r2SCAN gives an O atom (bonded to 2 In and 2 Zn; 3.41 Å from the defect) at interstitial H (charge -1; as H on metal; nearest metals Zn at 1.7 Å, In at 1.9 Å, Zn at 2.6 Å, Zn at 2.8 Å and Zn at 3.2 Å) in amorphous In-Zn-O with In:Zn = 1:3 (remark: not checked against measurements; a learned potential made the glass; usually not the lowest form at this charge; without the cell's charged background, about 0.2 eV higher per unit of positive charge; with the core hole its sign may differ) an initial-state O 1s binding-energy shift (relative to its element's mean in the defect-free film) of 0.08 eV and an initial-state O 1s binding-energy shift (relative to the same atom without the defect) of 0.08 eV. BEEF-vdW on rescaled rev-vdW-DF2 geometries predicts that N substituting for one Si atom at a depth of 0.5 Å in Si-terminated tetragonal MoSi$_2$(112) (structural relaxation displaces nitrogen from the site) (remark: the same calculation in rev-vdW-DF2 missed its lab check on pure metals; metastable, as a structure with a displaced host atom lies over 1 eV lower) has a substitution energy (N taken from gaseous NH3 minus 3/2 H2, Si returned to solid Si) of 2.16 eV and a segregation energy (from the like site 4.4 Å deep, negative if this site is favored) of -1.95 eV. rev-vdW-DF2 predicts that CH$_2$NH$_2$ on Al-terminated Al$_3$Ti(110) has a shortest bond from adsorbate C to surface Al of 2.05 Å, a shortest bond from adsorbate N to surface Al of 2.03 Å, a C-H bond length within the adsorbate of 1.10 Å, a C-N bond length within the adsorbate of 1.51 Å and a N-H bond length within the adsorbate of 1.03 Å. transition-state theory on r²SCAN+rVV10 predicts that the reaction Hf(NMe2)4 → HfC8H24N4(H2)* (in which the surface's O-H bond parts, with what it took from the surface in brackets; Hf(NMe2)4 = tetrakis(dimethylamido)hafnium) at a full inhibitor layer of (dimethylamino)trimethylsilane (bound by SiMe3(NMe2) + H* → SiC3H9* + C2H7N; 2.7 per nm²) on amorphous WO$_3$ slab with a surface OH density of 4.1 per nm², modeling the native oxide on tungsten (cell footprint 1.46 nm², gas pressure set to 10 Pa) (remark: not checked against measurements; a higher saddle may lie on the way; from a constrained structure, not a true saddle; one patch of a glass that a learned potential made; the product can fall back, so it assumes a further step that takes 1 s; with estimated vibrations) has a log10 of the net rate per site in s⁻¹, ignoring competing reactions (150 °C) of -35.9, a log10 of the net rate per site in s⁻¹, ignoring competing reactions (250 °C) of -32.6 and a log10 of the net rate per site in s⁻¹, ignoring competing reactions (350 °C) of -30.4. r2SCAN gives an O atom (bonded to 1 In and 2 Ga; 1.79 Å from the defect) at interstitial H (charge +1; as a hydroxyl; nearest metals Ga at 2.4 Å, Ga at 2.6 Å, In at 2.7 Å, In at 2.8 Å and Ga at 2.9 Å) in a-InGaZnO$_4$ obtained at a quenching rate of 270 K ps⁻¹ (remark: such values missed their lab check; a learned potential made the glass) a quadrupole coupling C_Q of ¹⁷O of 4.84 MHz and a field-gradient asymmetry η of 0.53. detailed balance with unit sticking on r²SCAN+rVV10//rev-vdW-DF2 predicts that Mo(PhEt)2 adsorbed on Mo(321) (PhEt: ethylbenzene) (remark: the same calculation in rev-vdW-DF2 missed its lab check on binding energies) has a log10 of the desorption rate constant in s⁻¹ (200 °C) of -50.9, a log10 of the desorption rate constant in s⁻¹ (300 °C) of -38.9 and a log10 of the desorption rate constant in s⁻¹ (400 °C) of -30.5. r²SCAN+rVV10 predicts that HfCl4 adsorbed on a full inhibitor layer of butanethiol (bound by BuSH → C4H9S* + ½ H2; 5.4 per nm²) on clean Pt(111) surface (1.67 nm² of surface per supercell) (remark: not checked against measurements) has a molecular adsorption energy (negative if bound) of -0.39 eV. r²SCAN+rVV10 on rev-vdW-DF2 geometries predicts that an ordered monolayer of the carboxylic acid C13H26O2 (R-COOH → RCOO* + H*, R = dodecyl, H* on a surface anion) on clean anatase TiO$_2$(101) surface (2.58 molecules/nm², 1 per cell) (remark: this kind of calculation missed its lab check; such changes were mostly too negative) has a change in work function on coating (the step in the vacuum level, with no band bending) of -1.13 eV.